HSE06 hybrid DFT run on rhombohedral Zr5S8 (space group R-3m), neutral point defect V_S (3-fold site), cell size N_atoms = 26 finished: density of states within about 0.4 eV of the Fermi energy = 0.347 states/eV per atom
vdW-DF2 run on HfNbCr4 (space group F-43m), V substituting for Cr, 1 in 16 finished: density of states within about 0.4 eV of the Fermi energy = 0.841 states/eV per atom
HSE06+D3 run on monoclinic ScSb3Se4TeS (space group Pm) finished: ΔE_mix vs. Pm ScSb3Se4Te2 and Pm ScSb3Se4S2 = -1.228 meV atom⁻¹
DFT (PBEsol) run on ScInGa2O6 (space group Cm), neutral O vacancy (next to 1 Ga), 30-atom cell finished: theoretical widest gap in the density of states around EF = 1.087 eV, theoretical E_LUMO − E_HOMO = 1.087 eV
r2SCAN meta-GGA run on monoclinic ordered PtS0.5Se0.75Te0.75 (space group Pm), point defect I_Te (site 2 of 3), with 16.7% iodine finished: density of states within about 0.4 eV of the Fermi energy = 0.307 states/eV per atom
optB88-vdW run on C15 ZrCo2 (space group Fd-3m), Y substituting for Zr, 1 in 8 (remark: doubtful: it includes the strain energy of another functional's geometry) finished: energy of substitution = 0.54 eV
HSE06 hybrid DFT run on α-BaCu2Se2, (001) face, 5.3 Å thin film (remark: doubtful: it includes the strain energy of another functional's geometry) finished: surface energy per unit area = 0.63 J m-2
optB88-vdW run on Sc2Ni3Zn (space group P63/mmc), (10-10) surface, 4.3 Å film finished: vacuum work function = 2.95 eV
DFT (PBEsol) run on orthorhombic SrCaMgP2 (space group Cmc21) finished: aggregate shear-wave velocity VS = 3.300 km s⁻¹, ΘD (elastic) = 376.2 K
HSE06 hybrid DFT run on Pb2GeBr6 (space group P-31m), neutral Pb vacancy, 27-atom cell, from the pure elements (remark: doubtful: it includes the strain energy of another functional's geometry) finished: E_form = 3.54 eV
HSE06 hybrid DFT run on monoclinic Sn5Ge5Si2 (space group Pm), point defect Sb_Ge (next to 2 Ge and 2 Sn), 1 in every 10 substituted finished: density of states within about 0.4 eV of the Fermi energy = 0.161 states/eV per atom
BLYP run on half-Heusler YbPdBi, (110) face, 7.0 Å thin film finished: vacuum work function = 3.57 eV